non-crystalline In–Ga–Zn oxide with [In]:[Ga]:[Zn] = 1:4:1, Zn atom (neighbours O at 1.90, 1.94, 1.96 and 2.00 Å; nearest metal Ga at 2.88 Å), no defects, quench #6 by DFT-r2SCAN (remark: not checked against measurements; a learned potential made the glass) -> initial-state Zn 1s binding-energy shift (relative to its element's mean in the defect-free film) -0.05 eV
4H-SiC (space group P6₃mc) with 1.56% of the Si atoms replaced by O (7.6×10²⁰ cm⁻³), q = 0 dopants repeated periodically, hexagonal site bonded to 4 C, r2SCAN lattice constants of the undoped host, Cₛ site symmetry, spin-orbit omitted by LAK on r²SCAN geometries (remark: not checked against measurements; another form is close in energy, and other methods may prefer it) -> magnetic moment per dopant 2 μB, magnetic moment on O 0.13 μB, magnetic moment on O's neighbors 0.81 μB
Al(CH3CH(CH2)CH3)Cl* → Al(CH3CH(CH2)CH3)* + Cl* on the Al-terminated D0_23-ZrAl3(110) surface by harmonic transition-state theory on rev-vdW-DF2 (remark: this method missed its lab check on barriers) -> log10 of the forward rate constant in s⁻¹ (200 °C) 11.1, log10 of the forward rate constant in s⁻¹ (300 °C) 11.4, log10 of the forward rate constant in s⁻¹ (400 °C) 11.6, log10 of the backward rate constant in s⁻¹ (300 °C, per site at unit coverages) 11.7
adsorbed cyclo-C(CH2)CHCHCHCH on the (100) surface of rhodium by detailed balance with unit sticking on RPBE//rev-vdW-DF2 (remark: the same calculation in rev-vdW-DF2 missed its lab check on binding energies) -> log10 of the desorption rate constant in s⁻¹ (200 °C) -6.1, log10 of the desorption rate constant in s⁻¹ (300 °C) -1.8, log10 of the desorption rate constant in s⁻¹ (400 °C) 1.1
a single Ti adatom at a B step (with a triangular microfacet) of Cu(111) by transition-state theory on RPBE with r²SCAN+rVV10's prefactor (remark: the same calculation in r2SCAN+rVV10 missed its lab check on barriers) -> rate per path of descending the step by a hop (25 °C) 0.62 s⁻¹, rate per path of descending the step by a hop (100 °C) 190 s⁻¹, rate per path of descending the step by a hop (250 °C) 130000 s⁻¹, rate per path of descending the step by a hop (400 °C) 5e+06 s⁻¹
bare (110)-oriented tantalum surface, Cl atom (in Cl3Ta; bonded to Ta, and to 3 Ta of the surface; one of 2 alike) of reacted TaCl5 (split into Cl3Ta (on Ta) and 2 × Cl (on Ta)), coverage 0.81 × 10¹⁴ cm⁻² by r²SCAN ΔSCF on r²SCAN+rVV10 geometries (remark: not checked against measurements; other products may be lower) -> core-level Cl 2p3/2 binding-energy shift (relative to Cl bonded to Ta in gaseous TaCl5, a mean over 5 such atoms, after adding the adsorbate-free surface's work function) -0.87 eV, initial-state part of the Cl 2p3/2 shift (relative to Cl bonded to Ta in gaseous TaCl5, a mean over 5 such atoms, after adding the adsorbate-free surface's work function) 1.70 eV, final-state (screening) part of the Cl 2p3/2 shift (relative to Cl bonded to Ta in gaseous TaCl5, a mean over 5 such atoms, after adding the adsorbate-free surface's work function) -2.57 eV
the gas-phase ligand exchange GaH2(CH3) + BH3 → GaH3 + BH2CH3 by collision-limit rate theory on r²SCAN-D4//ωB97X-D3(BJ) (remark: not checked against measurements; no saddle was found, and the real rate may be far lower; the pair may be trapped as a complex) -> log10 of an upper bound on the rate constant in cm³ molecule⁻¹ s⁻¹ (100 °C, high-pressure limit) -9.2, log10 of an upper bound on the rate constant in cm³ molecule⁻¹ s⁻¹ (200 °C, high-pressure limit) -9.1, log10 of an upper bound on the rate constant in cm³ molecule⁻¹ s⁻¹ (300 °C, high-pressure limit) -9.1, log10 of an upper bound on the rate constant in cm³ molecule⁻¹ s⁻¹ (400 °C, high-pressure limit) -9.1
zinc-blende ZnS, Ar interstitial defect, atoms exchanged with reservoirs of the pure elements by DFT-HSE06 (remark: a lower state may be missing; not checked against measurements) -> formation energy with Fermi level in mid gap 5.06 eV, most stable charge with Fermi level in mid gap 0.00 e, formation energy with Fermi level at valence band top (charge +2) 2.76 eV, formation energy with Fermi level at valence band top (charge 0) 5.06 eV
Si, Zn on a lattice site complexed with a Si interstitial, spin-polarized, total moment 1 μB at charge state +1 and 0 μB at charge state 0 by DFT-HSE06 (remark: it has rearranged away from the named sites) -> mass-weighted displacement ΔQ between the charge states (+1/0) 0.27 amu^½ Å, largest displacement of an atom between the charge states (+1/0) 0.01 Å
alpha-Al2O3 (space group R-3c), Ge incorporated on the Al sublattice, relaxed off-site Ge configuration, -3 charge state by r²SCAN + T-matrix (remark: not checked against measurements; the defect's scattering is probably a little low; a charged defect's resonance can depend on the cell's size) -> lowest resonant phonon-scattering frequency (sharp or broad, from the scattering phase shifts) 3.0 THz
indium at the coincidence-lattice interface of rhodium (111) with the oxygen-terminated (0001) face of α-quartz SiO2, solute replacing Rh, d = 1.0 Å from the interface plane, solute density 1/0.81 nm⁻², coincidence cell 13:4, twist 13.9°, ε(SiO2) = -1.5%, -1.5% by DFT-r2SCAN (remark: not checked against measurements; an idealized interface, with no sites tried inside the SiO2) -> segregation energy from a substitutional site in bulk Rh (negative if bound) -0.81 eV
monoclinic HfO2 (space group P21/c), N on O's site next to a vacancy of O, on the O site with 3 Hf neighbours at a mean 2.08 Å and the O site with 3 Hf neighbours at a mean 2.08 Å, net spin 0 μB at charge +3 and 1 μB at charge +2, in a metastable form at charge +2 by DFT-HSE06 (remark: one charge is never the lowest (negative U); the host also self-traps holes; such values missed their lab check) -> emission width at 0 K (hole capture at charge +2) 0.51 eV
MgO (space group Fm-3m), Ga on Mg's site next to Ga on Mg's site, charge +1, spin 1/2, about C2v symmetry, nucleus: O with 1 Ga at 2.04 Å and 5 Mg at 2.11 to 2.19 Å, 4.74 Å from the atom with the most spin, mean of 2 alike by r²SCAN on HSE06 geometries (remark: this charge is never the stable one; in a test radical the isotropic part was over 25% off the all-electron value) -> isotropic ¹⁷O hyperfine coupling a -13.2 MHz, axial ¹⁷O hyperfine coupling b (A∥ = a + 2b) -0.56 MHz
AlN, Mg incorporated on the Al sublattice complexed with a N-site vacancy, charge +1, spin 1/2, about Cs symmetry, nucleus: Al with 4 N at 1.87 to 1.92 Å, 2.98 Å from the atom with the most spin, mean of 2 alike by DD-PBE0 on HSE06 geometries (remark: the isotropic part lacks core polarization) -> isotropic ²⁷Al hyperfine coupling a 6.91 MHz, axial ²⁷Al hyperfine coupling b (A∥ = a + 2b) 0.56 MHz
amorphous InGaZnO4 quenched at 3 K/ps, H atom (neighbours Zn at 1.61 Å (which has 3 O), In at 2.02 Å (4 O); nearest O at 2.59 and 2.65 Å) at an O vacancy with one H 2.1 Å away (charge -1; as H on metal; the missing O was bonded to 2 In, 1 Ga and 1 Zn; the metals nearest to the vacant site are In at 1.3 Å, In at 2.1 Å, Ga at 2.3 Å, Zn at 2.7 Å and Ga at 3.4 Å) by LAK on r²SCAN geometries (remark: such values missed their lab check, which had only other elements; a learned potential made the glass; metals trap two of the electrons, and in HSE06 such forms are almost never as stable as charge +1) -> quadrupole coupling C_Q of ²H 0.064 MHz, field-gradient asymmetry η 0.23
gas-phase IrCl(CO)2·N2O reactant complex for oxygen transfer giving IrOCl(CO)2 + N2, spin-zero state by PW6B95-D3(BJ)//ωB97X-D3(BJ) (remark: not checked against measurements; strong spin-orbit coupling is left out) -> enthalpy at 298 K relative to the separated reactants -42.4 kJ/mol
nitrogen diffusion along the CSL heterointerface of Rh(111) and Ta-terminated TaN(0001) in the WC structure, 16:13 heterointerface supercell, azimuthal angle 13.9°, misfit strain of 1.5% and 1.5% accommodated in TaN by DFT-r2SCAN (remark: this method missed its lab check; an idealized interface) -> migration barrier of the interstitial N (along [-101]) 2.13 eV, migration barrier of the interstitial N (along [1-21]) 2.13 eV
an In dangling bond (backed by two P and one O) near the interface of Al2O3 on In-terminated InP(001), 0.4 Å into the InP from interface 2, the lower cation-terminated (001) face of InP against Al2O3, total charge +1, reaction: In-H + H in a bond of the channel → bare In + H2 by HISS (remark: one path at one site in one model; the atom ends bonded to another, not bare; the bonds that change differ from those named; the reactants have a lower arrangement; not checked against measurements) -> reaction energy (final less initial state) -0.83 eV
CH3CH2OH* → CH3CH2O* + H* on Ru(0001) precovered with 1.3 dmbd nm⁻², 1.59 nm² cell, dmbd: 2,3-dimethylbutadiene by RPBE//rev-vdW-DF2 (remark: not checked against measurements) -> reaction energy (each species adsorbed separately) -0.49 eV
6-atom Mg cluster on α-cristobalite SiO2(101) at 4.9 F nm⁻², lowest-energy structure found, unreacted with the surface by HSE06+D3(BJ)//r²SCAN+rVV10 (remark: the same calculation in r2SCAN+rVV10 missed its lab check) -> binding energy per atom against isolated adatoms (positive if bound) 0.25 eV, binding energy per atom against free atoms (positive if bound) 0.52 eV, energy to split into adsorbed clusters of 4 and 2 atoms 0.54 eV
CH3OH on F/Mo(321) at an F precoverage of 10.8 atoms/nm², 1.11 nm² surface supercell by optB88-vdW//rev-vdW-DF2 (remark: the same calculation in rev-vdW-DF2 missed its lab check on clean surfaces) -> adsorption energy (negative if bound) -0.71 eV, change in adsorption energy from the clean surface (positive if weaker) 0.34 eV
β-Ga2O3(-201) capped with amorphous Al2O3, Al atom (bonded to 1 H at 1.69 Å and 3 O at 1.77 to 1.78 Å; bonded to the added H; 0.5 Å into the amorphous Al2O3 from the interface) at an O vacancy with added 2 H (charge +2; 0.6 Å into the amorphous Al2O3 from the interface) in a stack by DFT-HSE06 (remark: one small model of the interface; the glass has partly ordered; atoms move off their sites) -> intrinsic-atomic-orbital (IAO) charge of Al (ground state) 1.22 e
antiferrodistortive TiSrO3, Tc incorporated on the Ti sublattice, spin-polarized, total moment 2 μB at charge state +1 and 3 μB at charge state 0 by HISS + one-dimensional multiphonon theory with HSE06 coupling (remark: depends on the cell's size; may include a distortion of the host itself; from an extrapolated curve; such values missed their lab check badly, and real capture can be far faster) -> direct multiphonon capture cross-section at 300 K (hole capture at charge 0) 4.3e-17 cm²
β-Si3N4(0001) substrate with reactive-site densities of 6.0 NH2/nm² and 6.0 NH/nm², reaction N-H* + N-Si(SiCl3)Cl2* → (N)2Si(SiCl3)Cl* + HCl (later ligand exchange; following N-H* + Si2Cl6 → N-Si(SiCl3)Cl2* + HCl; the grafted Si is bonded to one NH of the surface; SiCl3 = trichlorosilyl), surface cell area 1.50 nm² by ωB97M-V//r²SCAN+rVV10 with a CCSD(T) cluster correction (remark: r2SCAN+rVV10 missed its lab check on barriers; may be largely strain; the saddle may be that of another motion) -> activation barrier (largest rise from a minimum to a saddle) 1.56 eV